## *CH₂C(O)O → *CHC(O)O + *H over Ir(111)
RPBE//rev-vdW-DF2 results
remark: not checked against measurements
ΔE_rxn (species adsorbed separately): -0.07 eV

## a-HfO₂ (6.7 OH/nm²), reaction O-H* + PCl3 → O-PCl2* + HCl, 1.19 nm² surface unit cell
rev-vdW-DF2//r²SCAN+rVV10 results
remark: not checked against measurements; one patch of a glass that a learned potential made; other bonds change too
reaction energy including product desorption, relative to the separated reactants: -0.28 eV

## OH- and H-covered (101̄0) face of GaN (one OH on each topmost gallium, one H on each topmost nitrogen), etch step *Ga + *OH + HBr(g) → *Ga-Br + H2O(g) (HBr turning OH into H2O), 0.99 nm² supercell
r²SCAN+rVV10 results
remark: not checked against measurements
energy of reaction for infinitely separated reactants and products: -0.70 eV
adsorbed product complex energy with respect to the isolated reactants: -1.44 eV
energy required to desorb the volatile reaction product: 0.74 eV

## the reaction cyclo[C(CHCH2)CCHCHCH]* → cyclo[C(CHCH2)CCCHCH]* + H* on Ru(10-15)
optB88-vdW//rev-vdW-DF2 results
remark: not checked against measurements
ΔE_rxn (species adsorbed separately): -0.01 eV

## C₂H₄* → CH₂CH* + H* on Mo(110) precovered with 8.0 O/nm², 1.12 nm² surface supercell
r²SCAN+rVV10//rev-vdW-DF2 results
remark: not checked against measurements; the layer rearranges into a higher form than its reference, and a lower one may exist
ΔE_rxn (species adsorbed separately): 0.09 eV

## a-SiO₂ (4.1 OH/nm²), reaction [C2F3O2]* + Ru(EtCp)2 → EtCp* + [C2F3O2]Ru(EtCp) (Ru(EtCp)2 = bis(ethylcyclopentadienyl)ruthenium) at a full inhibitor layer of CF3COOH (bound by CF3COOH + OH* → C2O2F3* + H2O; 3.4 per nm²), less one molecule per cell,, 1.45 nm² surface unit cell
ωB97M-V//r²SCAN+rVV10 results
remark: not checked against measurements; one patch of a glass that a learned potential made; the separated products may be too high; the slab has a lower form
reaction energy including product desorption, relative to the separated reactants: 2.84 eV

## elementary step SiF₃I* + * → SiF₃* + I* on CoSi₂(111) with Si termination
rev-vdW-DF2 results
remark: not checked against measurements
ΔE_rxn (species adsorbed separately): -1.36 eV

## clean Si(001)-2×1 terminated by a monolayer of Ge, reaction Sb (second layer) + Ge (top layer) → Sb (top layer) + Ge (second layer) (direct exchange between the top two layers; the two bonded atoms swap places directly, with no adatom or vacancy to help), surface cell area 2.36 nm²
rev-vdW-DF2//r²SCAN+rVV10 results
remark: not checked against measurements
E_rxn: -0.53 eV
ΔE to the best-site product found: -0.68 eV

## elementary step CH₃* + * → CH₂* + H* on Mo₃Si(110) with Si termination
RPBE//rev-vdW-DF2 results
remark: not checked against measurements
ΔE_rxn (species adsorbed separately): 0.88 eV

## a-InGaZnO₄ (6.9 OH/nm²), reaction BuSH → SBu* + H* (by S-H scission; BuSH = butanethiol), 1.16 nm² surface unit cell
ωB97M-V//r²SCAN+rVV10 results
remark: not checked against measurements; one patch of a glass that a learned potential made; the slab has a lower form
reaction energy from the separated reactants to the adsorbed products: -1.80 eV

## elementary step CH₂OH* + * → CHOH* + H* on NiSi₂(111) with Si termination
r²SCAN+rVV10//rev-vdW-DF2 results
remark: not checked against measurements
ΔE_rxn (species adsorbed separately): 0.83 eV

## otherwise hydrogen-terminated 4H-SiC(0001̄) surface with steps one bilayer high, reaction CH3* + H* → CH2* + H2(g) (elimination from an adsorbed fragment; the group's H leaves with the other site's H, and its C atom bonds to that site) at an atom of a step's edge and a top atom bonded to it (Si-CH3 and C-H), surface cell area 2.62 nm²
RPBE//r²SCAN+rVV10 results
remark: not checked against measurements
reaction energy ΔE_r to the isolated products: 2.90 eV
pre-desorption reaction energy (to adsorbed products): 2.93 eV
energy needed to release the adsorbed product into the gas phase: -0.03 eV

## the reaction CH3N(CH2)CHCHN(CH3)CH3* → CH3N(CH2)CHCHN(CH2)CH3* + H* on Ni-terminated δ-Ni2Si(100) (axes b < a < c)
rev-vdW-DF2 results
remark: not checked against measurements
ΔE_rxn (species adsorbed separately): 0.05 eV

## otherwise clean Ge(001)-2×1, reaction SiH3* → SiH2* + H* (decomposition of an adsorbed fragment; the group's H moves to a surface Ge atom that is bonded to its site, and its Si atom bonds to a surface Ge atom that is bonded to its site) at neighbouring atoms of two dimers in one row (Ge-SiH3 and Ge-H), 2.56 nm² cell
r²SCAN+rVV10 results
remark: not checked against measurements; a state with two lone dangling bonds may have a lower, spin-polarized form
E_rxn: 0.07 eV

## CH₃C(CH₃)N* + O* -> CH₃C(CH₂)N* + OH* on W (110)
RPBE//rev-vdW-DF2 results
remark: not checked against measurements
ΔE_rxn (species adsorbed separately): 0.71 eV

## elementary step CH₃I* + * → CH₃* + I* on Al₃Ta(110) with Al termination
RPBE//rev-vdW-DF2 results
remark: not checked against measurements
ΔE_rxn (species adsorbed separately): -1.59 eV

## H-terminated Si₀.₇₅Ge₀.₂₅(001)-(2×1) at the in-plane lattice parameter of Si (−1.0% strain), reaction H* + H* → H2(g) (recombinative desorption) at the two atoms of one dimer (Ge-H and Ge-H), surface cell area 2.36 nm²
r²SCAN+rVV10 results
remark: not checked against measurements; one random arrangement of the alloy
reaction energy ΔE_r to the isolated products: 1.49 eV
pre-desorption reaction energy (to adsorbed products): 1.44 eV
energy needed to release the adsorbed product into the gas phase: 0.06 eV

## reaction Ti(N(CH3)2)(NH3)(Cp)* → Ti(NH3)(Cp)* + N(CH3)2* on N/Ti-terminated TiN(100)
RPBE//rev-vdW-DF2 results
remark: this method puts whole depositions too far uphill
ΔE_rxn (species adsorbed separately): 0.57 eV

## otherwise H-passivated Si(001)-2×1 surface with Ge as the topmost atomic layer, reaction C(CH3)3* → H* + CH2C(CH3)2(g) (β-hydride elimination; the group's β H atom goes to the Ge atom that bore the alkyl) at the two atoms of one dimer (Ge-C(CH3)3 and Ge-H), surface cell area 2.36 nm²
HSE06-D3(BJ)//r²SCAN+rVV10 results
remark: not checked against measurements
reaction energy ΔE_r to the isolated products: 1.41 eV

## transfer of hfac from adsorbed SiOC(CF₃)(CHC(CF₃)(O)) to the Rh(111) surface to leave an adsorbed Si atom, hfac: hexafluoroacetylacetonate
RPBE//rev-vdW-DF2 results
remark: not checked against measurements
ΔE_rxn (species adsorbed separately): 0.35 eV

## reaction Sc(Me-amd)3* → Sc(CH3NC(CH3)NCH2)(Me-amd)2* + H* on Al/Sc-terminated Al3Sc(111), Me-amd: N,N'-dimethylacetamidinate
r²SCAN+rVV10//rev-vdW-DF2 results
remark: this method puts whole depositions too far uphill
ΔE_rxn (species adsorbed separately): -0.19 eV

## a-Si₃N₄ slab terminated by NH₂ (4.3 nm⁻²) and NH (4.3 nm⁻²), reaction AlH3(NMe3) → AlH3* + NMe3 (AlH3(NMe3) = trihydrido(trimethylamine)aluminium), 1.16 nm² surface unit cell
rev-vdW-DF2//r²SCAN+rVV10 results
remark: not checked against measurements; its edge-sharing tetrahedra may be unusually reactive; one patch of a glass that a learned potential made; the slab has a lower form
reaction energy from the separated reactants to the adsorbed products: -0.83 eV
reaction energy including product desorption, relative to the separated reactants: -0.31 eV
energy cost of desorbing the volatile by-product: 0.52 eV

## splitting of surface-bound Ta(NH₂)F₃ into surface-bound TaF₃ and NH₂ on the nitrogen-terminated (101̄1) face of the epsilon phase of TaN
optB88-vdW//rev-vdW-DF2 results
remark: this method puts whole depositions too far uphill
ΔE_rxn (species adsorbed separately): -0.28 eV

## otherwise hydrogen-terminated Si(001) 2x1 surface, reaction BCl3(g) → BCl2* + Cl* (dissociative adsorption) at neighbouring atoms of two dimers in one row (bare Si and bare Si), surface cell area 2.36 nm²
rev-vdW-DF2//r²SCAN+rVV10 results
remark: not checked against measurements
E_rxn (product vs. separated reactants): -2.55 eV